Computed values

C dangling bond (backed by three Si, a C adatom over a second-layer C) near the interface of nitrided SiO2 on the polar faces of 4H-SiC, 0.5 Å into the amorphous SiO2 from interface 1, the Si face, (0001), of 4H-SiC against nitrided SiO2, total charge +1, reaction: C-H + H in a bond of the channel → bare C + H2 by HISS + transition-state theory with a kT/h prefactor (remark: one path at one site in one model; the bonds that change differ from those named; an end point may not be fully relaxed; more than one step, with one saddle converged; the same calculation in HSE06 missed its lab check) → log10 of the zero-point-corrected forward rate per second (at 125 °C) -4.3, log10 of the zero-point-corrected forward rate per second (at 400 °C) 2.9
silanol-terminated SiO2 (α-cristobalite, (101) face) with 4.9 single ≡Si–OH sites per nm², surface O atom (bonded to H and Si, and to Al of the adsorbate; donating an H bond to O; 0.1 Å below the adsorbate-free surface's top heavy atom) beside intact adsorbed AlCl3, at a coverage of 0.61/nm² by HSE06 ΔSCF on r²SCAN+rVV10 geometries (remark: its lab check passed, but had no case like this) → core-level O 1s binding energy (from the vacuum level of the adsorbate-free surface, calibrated to one measured line) 540.01 eV, core-level O 1s binding-energy shift (relative to the substrate's own line) 2.06 eV
polar orthorhombic (Pca21) Hf0.5Zr0.5O2 with Gd on 6.25% of the cation sites and F on 3.12% of the anion sites, stress-free, one quasi-random Hf15Zr15Gd2O62F2 cell, single domain, axis 1 the long one and 3 along the polarization as counted from fluorite by DFT (LDA) (remark: not checked against measurements) → elastic constant C44 88 GPa, elastic constant C55 91 GPa, elastic constant C66 128 GPa
Ge (Fd-3m) with In on 3.12% of the Ge sites (1.4×10²¹ cm⁻³), periodic array of neutral dopants, at the undoped r2SCAN lattice, no spin-orbit coupling, conduction band edge taken at L by HSE06 on r²SCAN geometries (remark: this method missed its lab check; the band edge that is followed isn't the host's outermost in this method) → calculated change in the band gap on doping (between the host-like band edges) -0.114 eV
amorphous indium gallium zinc oxide with an atomic ratio of In:Ga:Zn = 2:1:2, Ga atom (bonded to 4 O; to 5 O without the defect; 2.18 Å from the defect) at an O vacancy holding two H (charge +2; as one H on metal and a hydroxyl; the missing O was bonded to 1 In, 1 Ga and 2 Zn; nearest metals Zn at 1.8 Å, Zn at 2.0 Å, Ga at 2.2 Å, In at 2.9 Å and Zn at 3.3 Å) by DFT-r2SCAN (remark: such values missed their lab check; a learned potential made the glass) → quadrupole coupling C_Q of ⁷¹Ga 45.2 MHz, field-gradient asymmetry η 0.18
gas-phase dissociation Zr(MeCp)Me → Zr(MeCp) + CH3 by ωB97M-V//ωB97X-D3(BJ) (remark: not checked against measurements; a ground state's spin is unsure) → bond dissociation energy at 0 K 3.15 eV
ZrO2, tetragonal, S.G. P42/nmc, +2% biaxial strain relative to the polar phase's (101) plane, lowest-energy orientation for this phase by r²SCAN+rVV10 (remark: not checked against measurements) → mean optical permittivity 5.07
8-formula-unit anatase TiO2 cell containing 1 substitutional Y_Ti and 1 interstitial H_i, space group P1, lowest-energy configuration sampled, fully relaxed at zero pressure, a ≤ b in the parent anatase frame, single domain, strain held fixed, 0 K by DFT (LDA) (remark: the same calculation in r2SCAN+rVV10 missed its lab check; functionals disagree over twofold along one direction; the cell is polar, so this may be a frozen ferroelectric's response) → lowest principal static permittivity 23.0, middle principal static permittivity 34.2, highest principal static permittivity 44.1
the CsCl-type RuAl(110) / 7.9 O atoms per nm² / CsCl-type RuAl(110) junction, listed from the bottom up, close-packed rows parallel by PBEsol + Landauer transport (remark: the same calculation in r2SCAN missed its lab check on sharp joins of pure metals; an idealized interface; its magnetic state is unsure) → specific resistance of one spin channel alone (spin up) 3.77 fΩ m², specific resistance of one spin channel alone (spin down) 3.77 fΩ m²
isolated neutral Te–Hf atom pair, unrestricted formalism, lowest electronic state obtained by scalar-relativistic r²SCAN → net number of unpaired spins (0.45 Å apart) 2, net number of unpaired spins (0.6 Å apart) 0.00, net number of unpaired spins (0.7 Å apart) 0.00, net number of unpaired spins (0.8 Å apart) 0.00, net number of unpaired spins (0.9 Å apart) 0.00, net number of unpaired spins (1 Å apart) 0.00
O vacancy with two H inside, in amorphous InGaZnO (cation ratio In:Ga:Zn = 3:1:1) by HISS (remark: a learned potential made the glass; not checked against measurements; a larger cell would probably lower r2SCAN's barrier at most sites) → standard deviation over sites of the lowest single-hop barrier (charge 0, from two H on metals to H2) 0.26 eV
sigma-5 (310)[001] symmetric tilt grain boundary in fcc Ir with S impurity, one solute per 0.94 nm² of boundary area by RPBE (remark: the same calculation in r2SCAN missed its lab check) → segregation energy from a substitutional site in bulk Ir (negative if bound) (most stable site) -1.80 eV
dissociation of adsorbed BH2 into adsorbed BH and H on Ru(10-15) by r²SCAN+rVV10//rev-vdW-DF2 (remark: the same calculation in rev-vdW-DF2 missed its lab check) → activation barrier from the adsorbed reactant 0.15 eV
Si(100)-(2×1):H,OH with one of each on every dimer and all OH along the same edge of the row, C atom (in CH2O2; bonded to H and 2 O, and to Si of the surface) of reacted HCOOH (inserted into a surface Si-Si bond), at a coverage of 0.85/nm² by r²SCAN ΔSCF on r²SCAN+rVV10 geometries (remark: other products may be lower) → core-level C 1s binding energy (from the vacuum level of the adsorbate-free surface, calibrated to one measured line) 291.62 eV
gaseous ZnPh2, name: diphenylzinc by PBE0-D3(BJ)//ωB97X-D3(BJ) (remark: not checked against measurements) → vertical ionization energy 8.55 eV, adiabatic ionization energy 8.39 eV
NO⁻ + OH channel of dissociative attachment to HONO in the gas phase, parent molecule: nitrous acid by CCSD(T)//ωB97X-D3(BJ) (remark: not checked against measurements) → thermochemical threshold energy at 0 K 2.00 eV
platinum silicide (PtSi) (Pnma, #62), freestanding 0.18 nm (010) film, 1 monolayer, 300 K, transport along [100] by PBEsol + non-self-consistent spin-orbit coupling on rescaled r²SCAN geometries (remark: not checked against measurements; as cut, the layer is separate chains rather than a bonded sheet; partly reconstructed from the ideal cut) → ballistic conductance per width 0.961 G₀/nm, ballistic conductance per cross-sectional area 0.414 ×10¹⁵ S/m², ratio to the bulk's ballistic conductance per area 0.919, ratio to the bulk's conductivity (at the same constant relaxation time) 0.384
amorphous In-Ga-Zn oxide (In:Ga:Zn = 4:2:3), Ga atom (bonded to 5 O at 1.89 to 2.03 Å), defect-free, quenched sample 3 by DFT-r2SCAN (remark: such values missed their lab check; a learned potential made the glass) → quadrupole coupling C_Q of ⁷¹Ga 13.4 MHz, field-gradient asymmetry η 0.54
thiophene adsorbed on β-Si3N4(0001) with 6.0 NH2 and 6.0 NH per nm², adsorbed without dissociation, 0.67/nm² by RPBE-D3//r²SCAN+rVV10 (remark: not checked against measurements) → adsorption energy (negative if bound) -0.42 eV
Si4O5N2/Si(001), Si dangling bond (backed by three Si, a centre of the Pb family) near the interface, 0.9 Å into the Si from interface 1, total charge +1, reaction: among the atoms of Si-H + H in a bond of the channel, a step that breaks Si-H and Si-H and forms Si-Si and H-H by r²SCAN + harmonic transition-state theory (remark: one path at one site in one model; a more direct path may be much lower; a lower spin state wasn't relaxed; only H's modes are counted; no tunnelling; the same calculation in HSE06 missed its lab check) → kinetic isotope effect on the forward rate, hydrogen over deuterium (at 125 °C) 1.1, kinetic isotope effect on the forward rate, hydrogen over deuterium (at 400 °C) 1.1
gaseous B(OEt)3, name: triethoxyborane (TEB) by PBE0-D3(BJ)//ωB97X-D3(BJ) (remark: not checked against measurements) → vertical ionization energy 9.76 eV, adiabatic ionization energy 9.43 eV
one Mo atom on a substrate-free 1T-TiS2 single layer with an isolated S vacancy in the upper atomic plane of S by rev-vdW-DF2 on r²SCAN+rVV10 geometries (remark: not checked against measurements; assumes that the spin changes freely) → barrier to pass through the sheet from its deepest site 1.55 eV
gas-phase reaction Sn(iBu)Cl3 → SnCl3 + iBu by a collision-limit estimate on CCSD(T)//PBE0-D3(BJ) (remark: not checked against measurements) → log10 of an upper bound on the high-pressure rate constant in s⁻¹ (200 °C) -11.8, log10 of an upper bound on the high-pressure rate constant in s⁻¹ (300 °C) -6.3, log10 of an upper bound on the high-pressure rate constant in s⁻¹ (400 °C) -2.3
corundum (aluminium oxide), Ca_{Al} center, charge state -1, free-carrier scattering neglected, defect concentration 1 × 10²⁰ cm⁻³ by HSE06 (partly with r²SCAN force constants) + T-matrix and Boltzmann transport (remark: the same calculation in r2SCAN missed its lab check on dopants that give free carriers; the defect's scattering is probably a little low) → mean phonon-defect scattering rate (2 THz) 0.55 ns⁻¹, mean phonon-defect scattering rate (3 THz) 3.4 ns⁻¹, mean phonon-defect scattering rate (4 THz) 18 ns⁻¹, mean phonon-defect scattering rate (6 THz) 150 ns⁻¹, mean phonon-defect scattering rate (8 THz) 120 ns⁻¹, mean phonon-defect scattering rate (12 THz) 160 ns⁻¹